HSE06 hybrid DFT run on defect complex of an oxygen vacancy and an added sulfur atom near the a-Al2O3/a-In3GaZn2O8 heterointerface, 0.4 angstroms inside the Al2O3 (amorphous) from interface 1 (remark: one site in one model; a lower structure may be missing; the passivant doesn't stay bonded at the defect; its depth differs with its charge; not checked against measurements) finished: reaction energy for defect passivation referenced to orthorhombic S8 (negative for exothermic), Fermi level at gap centre of amorphous In3GaZn2O8 = 0.62 eV, passivation reaction energy using H2S as the source and giving off H2 (negative for exothermic), with EF at mid-gap of amorphous In3GaZn2O8 = 1.04 eV
PBEsol ΔSCF on r²SCAN geometries run on gallium mononitride, Zn_{Ga}-F_{i}, charge 0, atom: N with 1 F at 1.53 Å and 3 Ga at 1.94 to 2.00 Å, 1.5 Å from the defect (remark: such values missed their lab check; less sure, as charge may have moved towards the hole) finished: N 1s core-electron binding energy shift (ΔCEBE) relative to the pristine lattice = 1.61 eV
HSE06 ΔSCF run on a-Al2O3/(-201) β-Ga2O3 heterostructure, Al atom (bonded to 4 O at 1.80 to 1.88 Å; 1.9 Å from the defect's centre; 4.1 Å into the amorphous Al2O3 from the interface) at an O vacancy (charge +1; spin moment 1 μB; 4.4 Å into the amorphous Al2O3 from the interface) in a stack (remark: atoms' shifts narrowly missed their lab check; one small model of the interface; the glass has partly ordered; the mean of any spin-split line; the frozen core made Al's shifts 12% off in test molecules) finished: Al 2p core-level shift relative to the same atom in the defect-free structure = 0.31 eV
PBEsol ΔSCF on r²SCAN geometries run on beta-gallium sesquioxide [C2/m, no. 12], Zn_{Ga}-v_{O}, charge +1, on the O site with 3 Ga at 1.84 to 1.94 Å and the Ga site with 4 O at 1.84 to 1.87 Å, atom: O with 2 Ga at 1.82 to 1.90 Å and 1 Zn at 1.84 Å, 1.8 Å from the defect (remark: such values missed their lab check) finished: O 1s BE shift referenced to the same crystallographic site in the pristine host = -0.07 eV, O 1s BE shift referenced to the mean over O sites in the pristine host = 0.04 eV
binary-encounter-Bethe (BEB) theory on G0W0 levels//ωB97X-D3(BJ) run on gaseous AlH2(tBu), name: (tert-butyl)dihydridoaluminium (remark: not checked against measurements) finished: electron-impact ionisation rate coefficient for Maxwellian electrons at kT = 2 eV = 4.1e-16 m³/s, electron-impact ionisation rate coefficient for Maxwellian electrons at kT = 3 eV = 3.4e-15 m³/s, electron-impact ionisation rate coefficient for Maxwellian electrons at kT = 5 eV = 2.3e-14 m³/s, electron-impact ionisation rate coefficient for Maxwellian electrons at kT = 10 eV = 1.2e-13 m³/s
TASK on r²SCAN+rVV10 geometries run on 2H-MoS2 (P63/mmc) with F on 6.25% of the S sites (2.3×10²¹ cm⁻³), bulk layered crystal, periodic array of neutral dopants, at the undoped r2SCAN+rVV10 lattice, site symmetry m, no spin-orbit coupling (remark: not checked against measurements; another form is close in energy, and other methods may prefer it; one dopant per cell can't show mixed charge states) finished: no. of free carriers per dopant (host conduction or valence band) = 0.00
r²SCAN+rVV10 run on Q³ α-cristobalite SiO2(101) surface (4.9 SiOH nm⁻²), band of the Hf-Cl stretch of Cl bonded to Hf (the higher in wavenumber of 2 such; one mode per cell) at the reacting site after the step Si-O-H* + HfCl4 → Si-O-HfCl3* + HCl (earlier: SiCl4 binds at O-H and loses Cl as HCl, then H2O replaces the grafted group's Cl with OH, releasing HCl (three times)), simulation cell of 1.6 nm² (remark: not checked against measurements; the product may have lower forms; less sure, as it couples to atoms that were held) finished: IR intensity per cell from the dynamic dipole normal to the surface = 40 km/mol
PBEsol (partly with r²SCAN force constants) + T-matrix and Boltzmann transport run on bixbyite In2O3 [Ia-3], Ca on In's site, C2-symmetric In site, charge +1, no free-carrier scattering (remark: the same calculation in r2SCAN missed its lab check on dopants that give free carriers; the defect's scattering is probably a little low) finished: defect concentration for a 10% reduction in lattice thermal conductivity at 300 K = 5.2e+19 cm⁻³, defect concentration for a 50% reduction in lattice thermal conductivity at 300 K = 8.6e+20 cm⁻³
RPBE run on W5Si3 [I4/mcm], W5Si3-type structure, in tension along [100], other stresses relaxed finished: true stress at 1% elongation = 3.37 GPa, true stress at 2.5% elongation = 7.88 GPa, true stress at 5% elongation = 13.8 GPa, true stress at 7.5% elongation = 17.7 GPa, true stress at 10% elongation = 19.8 GPa, true stress at 12.5% elongation = 20.7 GPa
r²SCAN+rVV10 with HSE06 band edges run on Ge4SeS3 [P-1, no. 2], Si_{Ge}, ordered alloy phase, Wyckoff 2i, CN = 3 (S), d_avg = 2.44 Å, growth giving the lowest defect E_f, element-referenced chemical potentials Si: -1.06 eV, Ge: 0 eV (remark: not checked against measurements) finished: defect formation energy ΔHD,q (q = +2, EF = EV) = 1.40 eV, defect formation energy ΔHD,q (q = +1, EF = EV) = 1.47 eV, defect formation energy ΔHD,q (q = 0, EF = EV) = 1.41 eV, E_form (EF at midgap) = 1.41 eV
r²SCAN ΔSCF on r²SCAN+rVV10 geometries run on hydroxylated (-111) surface of monoclinic HfO2 with 2.3 terminal and 2.3 bridging OH groups per nm², surface Hf atom (bonded to 6 O, and to F of the adsorbate; 1.5 Å below the adsorbate-free surface's top heavy atom) beside reacted SF4 (split into F3S (on O) and F (on Hf)), adsorbed at a surface density of 0.76 × 10¹⁴ per cm² (remark: its lab check passed, but had no case like this; its calibration, in a metal, may not carry over; other products may be lower; less sure for a transition metal in a compound) finished: BE(Hf 4f7/2) relative to E_vac of the surface prior to adsorption (single-line experimental calibration) = 21.38 eV
HSE06 ΔSCF on r²SCAN geometries run on monoclinic zirconium(IV) oxide [P21/c, no. 14], C_{O}-Nb_{Zr}, charge +3, on the O site with 3 Zr at 2.05 to 2.16 Å, atom: O with 1 C at 1.49 Å, 1 Nb at 2.13 Å and 2 Zr at 2.36 to 2.51 Å, 1.5 Å from the defect (remark: such values missed their lab check) finished: O 1s BE shift referenced to the same crystallographic site in the pristine host = 2.31 eV, O 1s BE shift referenced to the mean over O sites in the pristine host = 2.06 eV